When PdNi (R-3m) ((0001) plane strained biaxially by +1.5%, remaining dimensions unchanged) is calculated with PBEsol, the density of states within about 0.2 eV of the Fermi level is 1.628 states/eV per atom, the mean Fermi velocity is 2.846 10⁵ m/s, the spin polarisation near the Fermi level is -77.06 %, the largest spin moment on one atom is 0.795 μB and the mean in-plane stress, positive in tension is 6.566 GPa.
When IrRh (Pmmm) (-1% uniaxial strain along [001]) is calculated with r2SCAN, the density of states within about 0.2 eV of the Fermi level is 1.073 states/eV per atom, the energy relative to the unstrained cell is 2.398 meV/atom and the uniaxial stress, positive in tension is -5.453 GPa.
We ran PBE on Hf2NbN3 (P-3m1) and found that its density of states within about 0.2 eV of the Fermi level is 0.339 states/eV per atom.
We ran PBE on L10 PdZn (uniaxially strained by +1.6% along [001], zero transverse strain) and found that its density of states within about 0.2 eV of the Fermi level is 0.217 states/eV per atom and its mean Fermi velocity is 11.60 10⁵ m/s.
We ran LDA (VWN) on Ru2CuNi (Pmmm) (+3% biaxial strain in the (001) plane) and found that its density of states within about 0.2 eV of the Fermi level is 1.094 states/eV per atom and its mean Fermi velocity is 3.459 10⁵ m/s.
When NbZrCN (R3m) (lattice fixed to that of HfZrCN) is calculated with PBE, the density of states within about 0.2 eV of the Fermi level is 0.362 states/eV per atom and the mean Fermi velocity is 6.124 10⁵ m/s.
When WMo3 (C2/m) ((010) plane strained biaxially by -1.5%, remaining dimensions unchanged) is calculated with PBEsol, the density of states within about 0.2 eV of the Fermi level is 0.558 states/eV per atom, the energy relative to the unstrained cell is 15.78 meV/atom and the mean in-plane stress, positive in tension is -10.81 GPa.
We ran PBEsol on PtPdSi2 (P21/m) and found that its density of states within about 0.2 eV of the Fermi level is 0.250 states/eV per atom.
When Fe2Co5Ni (P4/mmm) (uniaxially strained by +1% along [001]) is calculated with PBEsol, the density of states within about 0.2 eV of the Fermi level is 1.117 states/eV per atom, the spin polarisation near the Fermi level is -63.10 %, the largest spin moment on one atom is 2.362 μB, the energy relative to the unstrained cell is 0.591 meV/atom and the uniaxial stress, positive in tension is 2.003 GPa.
We ran r²SCAN+SOC on Na2MgHg (P63/mmc) and found that its density of states within about 0.2 eV of the Fermi level is 0.460 states/eV per atom.
When NiCoS2 (P-3m1) is calculated with PBEsol, the density of states within about 0.2 eV of the Fermi level is 0.863 states/eV per atom and the mean Fermi velocity is 3.087 10⁵ m/s.
When RuNi2Ge6 (P-3m1) (lattice fixed to that of RuNi2Si6) is calculated with WC, the density of states within about 0.2 eV of the Fermi level is 0.327 states/eV per atom.
When BiP6 (C2/m) (uniaxially strained by +1.5% along [001], zero transverse strain) is calculated with LDA, the density of states within about 0.2 eV of the Fermi level is 0.404 states/eV per atom.
When CoPt2NiSi4 (Pm) (+3% equibiaxial strain in (001)) is calculated with PBE, the density of states within about 0.2 eV of the Fermi level is 0.317 states/eV per atom, the energy relative to the unstrained cell is 21.70 meV/atom and the mean in-plane stress, positive in tension is 8.012 GPa.
When a freestanding sheet of VAsCl is calculated with PBEsol (remark: doubtful), the density of states within about 0.2 eV of the Fermi level is 0.522 states/eV per atom and the spin polarisation near the Fermi level is -43.13 %.
When L12 Pt3In is calculated with PBE, the density of states within about 0.2 eV of the Fermi level is 0.748 states/eV per atom, the mean Fermi velocity is 3.956 10⁵ m/s, the shear modulus (Hill average) is 68.05 GPa, the Young's modulus (Hill average) is 183.3 GPa, the elastic constant C11 is 263.6 GPa and the elastic constant C12 is 166.9 GPa.
We ran PW91 on TaNiGe2 (I4/mmm) and found that its density of states within about 0.2 eV of the Fermi level is 0.845 states/eV per atom and its mean Fermi velocity is 2.716 10⁵ m/s.
When SnWTe4 (P-6m2) (+3% equibiaxial strain in (0001)) is calculated with r²SCAN+rVV10, the density of states within about 0.2 eV of the Fermi level is 0.374 states/eV per atom.
When TiNbMo2 (Imm2) (uniaxially strained by +1.6% along [100], zero transverse strain) is calculated with PBE, the density of states within about 0.2 eV of the Fermi level is 0.906 states/eV per atom, the mean Fermi velocity is 4.021 10⁵ m/s, the energy relative to the unstrained cell is 4.322 meV/atom and the uniaxial stress, positive in tension is 4.782 GPa.
When ThSb (Pm-3m) is calculated with PBEsol+SOC, the density of states within about 0.2 eV of the Fermi level is 1.000 states/eV per atom and the mean Fermi velocity is 3.789 10⁵ m/s.
When HgGaSSe (R3m) (on the lattice of InGaSSe) is calculated with LDA, the density of states within about 0.2 eV of the Fermi level is 0.554 states/eV per atom.
When RuNi3Ge2Si2 (Pm) (-3% equibiaxial strain in (001)) is calculated with PBEsol, the density of states within about 0.2 eV of the Fermi level is 0.239 states/eV per atom, the energy relative to the unstrained cell is 22.54 meV/atom and the mean in-plane stress, positive in tension is -9.495 GPa.
We ran r2SCAN on monoclinic CoGe (C2/m) and found that its density of states within about 0.2 eV of the Fermi level is 0.483 states/eV per atom.
We ran r²SCAN+SOC on Sr2NbTiO6 (P4/mmm) (+2% uniaxial strain along [001]) and found that its density of states within about 0.2 eV of the Fermi level is 0.208 states/eV per atom.